Computed values

Au2In2Ni3 (No. 166) | WC (remark: doubtful: it includes the strain energy of another functional's geometry) | formation enthalpy: -0.02 eV atom⁻¹